DFT results

r2SCAN predicts that an O atom (bonded to 1 In, 1 Ga and 2 Zn; 2.70 Å from the defect) at an O vacancy holding one H (charge -1; as H on metal; the missing O was bonded to 2 In and 2 Zn; nearest metals Zn at 1.8 Å, In at 2.1 Å, Zn at 2.1 Å, In at 2.4 Å and Ga at 3.3 Å) in InGaZnO4 (amorphous, quench rate = 270 K/ps) (remark: such values missed their lab check; a learned potential made the glass; it may ionize in a larger cell; metals trap two of the electrons, and in HSE06 such forms are almost never as stable as charge +1) has a ¹⁷O quadrupole coupling C_Q (eQV_zz/h) of 4.70 MHz and a η (EFG) of 0.53.